Calculated properties

GFN1-xTB (tight binding) run on MoSSe, sheet, -0.8% uniaxial strain in its plane, at right angles to a shortest lattice vector finished: hole eff. mass (directional harmonic avg.) = 1.490 m0, elastic strain energy = 0.490 meV per atom, uniaxial stress (tension positive) = -0.632 N/m
DFT (PBEsol) run on KLaSn2O6 [P4/mmm], +1.6% biaxial strain in the (001) plane finished: volume per atom = 14 Å^3/atom
WC run on Sn9Si7 [Pm] finished: volume per atom = 28 Å^3/atom
DFT (PBEsol) run on W2N (ditungsten nitride) [P-31m], lattice fixed to that of Nb2N finished: avg. NN distance r_NN = 2.116 Å, ⟨d⟩ from the W site to its 3 NNs = 2.143 Å
PET-OMat-S (machine-learned potential) run on Co4HfZrSi4 [Cmmm], shear strain of +3.6% between the [010] and [100] directions finished: elastic strain energy = 5.704 meV per atom, shear stress σ_s = 3.747 GPa
WC run on PbOsPAs [P3m1] finished: average DOS within approximately ±0.2 eV of the Fermi level = 0.628 states/eV per atom, Fermi velocity averaged over the Fermi surface = 4.651 10⁵ m/s
DFT (PBE) run on SiGe [R-3m], (0001) plane strained biaxially by -1% finished: volume per atom = 22 Å^3/atom
DFT (PBE) run on AuCuSn2 [Pnnm], uniaxial [001] strain of -1% finished: average DOS within approximately ±0.2 eV of the Fermi level = 0.339 states/eV per atom, elastic strain energy = 0.407 meV per atom, uniaxial stress (+ tensile, − compressive) = -0.482 GPa
rigid-ion Morse (force field) run on BaCaTi2O6 [P4mm] (remark: doubtful: it relaxed to a cell whose proportions differ from the given one's by over 8%) finished: lowest zone-center optical phonon frequency (negative if imaginary) = 88.11 cm-1
DFT (PBEsol) run on AuS [Fm-3m] finished: average DOS within approximately ±0.2 eV of the Fermi level = 0.443 states/eV per atom, Fermi velocity averaged over the Fermi surface = 10.34 10⁵ m/s, total energy per atom referenced to the wurtzite (B4) structure = -68.07 meV per atom
MACE-MPA-0 (machine-learned potential) run on Pb2SnGe [P-4m2] finished: Hill shear modulus = 7.81 GPa, isotropic Young's modulus in the Voigt–Reuss–Hill (VRH) scheme = 21.51 GPa, elastic stiffness constant C11 = 40.49 GPa, elastic stiffness constant C12 = 20.17 GPa, elastic stiffness constant C13 = 25.41 GPa, elastic stiffness constant C33 = 37.66 GPa
PET-OMAD-S+D3(BJ) (machine-learned potential) run on TiSi3O8 [P3], pressurized to 1.5 GPa finished: volume per atom = 16 Å^3/atom